Computed values

* gas-phase dissociation W(NtBu)2(NMe2) → W(NtBu)2 + NMe2: B2GP-PLYP-D3(BJ)//ωB97X-D3(BJ) (remark: not checked against measurements) bond dissociation energy at 0 K 4.01 eV
* gas-phase dissociation SiMe3(SMe) → SiMe2(SMe) + CH3: CCSD(T)//ωB97X-D3(BJ) (remark: not checked against measurements) bond dissociation energy at 0 K 3.86 eV
* the gas-phase dissociation RuCl2Br → RuCl2 + Br: PBE0-D3(BJ)//ωB97X-D3(BJ) (remark: not checked against measurements) bond dissociation energy at 0 K 1.99 eV
* vapor-phase elimination of atomic Br from ZnFBr to give ZnF: r2SCAN-D4//ωB97X-D3(BJ) (remark: not checked against measurements) bond dissociation energy at 0 K 3.85 eV
* gas-phase dissociation SiMe2(iBu) → SiMe2 + iBu: B2GP-PLYP-D3(BJ)//ωB97X-D3(BJ) (remark: not checked against measurements) bond dissociation energy at 0 K 2.59 eV
* gas-phase dissociation isoprene → CH3C(CH2)CHCH + H, parent molecule: 2-methyl-1,3-butadiene: r2SCAN-D4//ωB97X-D3(BJ) (remark: not checked against measurements) bond dissociation energy at 0 K 4.50 eV
* vapor-phase elimination of atomic F from SnF(OH)$_3$ to give Sn(OH)$_3$: CCSD(T)//ωB97X-D3(BJ) (remark: not checked against measurements) bond dissociation energy at 0 K 4.93 eV
* gas-phase dissociation ZnH(hmds) → ZnH + hmds, hmds: bis(trimethylsilyl)amido: PBE0-D3(BJ)//ωB97X-D3(BJ) (remark: not checked against measurements) bond dissociation energy at 0 K 3.87 eV
* vapor-phase elimination of atomic H from HCOCl to give ClCO: CCSD(T)//ωB97X-D3(BJ) (remark: not checked against measurements) bond dissociation energy at 0 K 3.86 eV
* Fe(PF$_3$)$_2$ + PF$_3$ dissociation channel of the isolated Fe(PF$_3$)$_3$ molecule: ωB97M-V//ωB97X-D3(BJ) (remark: not checked against measurements) bond dissociation energy at 0 K 1.48 eV
* the gas-phase dissociation YCl3(AsH3) → YCl3 + AsH3: PBE0-D3(BJ)//ωB97X-D3(BJ) (remark: not checked against measurements) bond dissociation energy at 0 K 0.76 eV
* gas-phase dissociation pyrrolidine → C4H8N (SMILES [CH]1CCCN1) + H: ωB97M-V//ωB97X-D3(BJ) (remark: not checked against measurements) bond dissociation energy at 0 K 3.78 eV
* the gas-phase dissociation SnEt2Cl2 → SnEt2Cl + Cl: r2SCAN-D4//ωB97X-D3(BJ) (remark: not checked against measurements) bond dissociation energy at 0 K 4.00 eV
* gas-phase dissociation tBuOH → OtBu + H, parent molecule: tert-butanol: ωB97M-V//ωB97X-D3(BJ) (remark: not checked against measurements) bond dissociation energy at 0 K 4.45 eV
* gas-phase dissociation AlH2(nPr) → AlH(nPr) + H: PBE0-D3(BJ)//ωB97X-D3(BJ) (remark: not checked against measurements) bond dissociation energy at 0 K 3.37 eV
* InF$_3$ + C$_2$H$_4$ dissociation channel of the isolated InF$_3$(C$_2$H$_4$) molecule: PBE0-D3(BJ)//ωB97X-D3(BJ) (remark: not checked against measurements) bond dissociation energy at 0 K 0.76 eV